Simulation summary

r²SCAN run on Ba2MgAg6In [C2/m] finished: interband ε2 (3 eV) = 3.7, interband ε2 (5 eV) = 3.8
r²SCAN run on Zr9Mo4Co [P63/mmc] finished: electrons per atom (filled shells, Zr 4d) = 3.0, band centre from the Fermi level (filled shells, Zr 4d) = -1.58 eV, electrons per atom (filled shells, Mo 4d) = 5.3, band centre from the Fermi level (filled shells, Mo 4d) = -2.03 eV, electrons per atom (filled shells, Co 3d) = 7.9, band centre from the Fermi level (filled shells, Co 3d) = -1.94 eV
r²SCAN run on tetragonal Ti2NbPt9 [P4/mmm] finished: states at the Fermi level = 0.66 per eV per atom
r2SCAN+rVV10 run on orthorhombic KAgCu2Cl4 [I222] finished: quadrupole coupling size (Cl) = 15.4 MHz, highest NQR line (Cl) = 8.67 MHz
r²SCAN run on Pb2ZrTiO6 [P4mm] finished: bulk over shear modulus = 2.28, longitudinal sound speed = 4.67 km/s, transverse sound speed = 2.46 km/s, mean sound speed = 2.75 km/s, Debye temperature = 341 K, minimum lattice thermal conductivity = 0.93 W/(m K)
r2SCAN shifted to the HSE06 gap run on FrPaF6 [R-3] finished: refractive index at long wavelengths = 1.52, electronic permittivity = 2.31, refractive index at 589 nm = 1.53, birefringence at long wavelengths = 0.020, birefringence at 589 nm = 0.020, Abbe number = 72
r2SCAN+rVV10 run on C9H3Co2FO6 [C2/c] finished: elastic constant (C46) = 24.3 GPa
HSE run on trigonal RbTaTeO6 [P-31c] finished: calculated least direct gap = 4.08 eV, calculated band gap with spin-orbit coupling = 4.04 eV, calculated least direct gap with spin-orbit coupling = 4.07 eV
r²SCAN run on monoclinic Mg8Sn2Si [C2/m] finished: plasma frequency = 4.84 eV, rms Fermi velocity = 8.63 ×10⁵ m/s, resistivity times mean free path = 18.8 ×10⁻¹⁶ Ω m², lowest plasma frequency = 3.51 eV, highest plasma frequency = 6.28 eV, resistivity times mean free path along best axis = 12.0 ×10⁻¹⁶ Ω m²
r2SCAN+rVV10 run on monoclinic SrYAuTe3 [P21/m] finished: gap slope with pressure = -45.4 meV/GPa, calculated gap slope with log volume = 1.76 eV, calculated least direct gap slope with log volume = 1.13 eV, hydrostatic bulk modulus = 38.7 GPa
r²SCAN run on La5Cu2Bi [I4/mcm] finished: energy of formation = -0.39 eV per atom
r²SCAN run on rhombohedral Ca2Ru2Zn15 [R-3m] finished: states at the Fermi level = 0.37 per eV per atom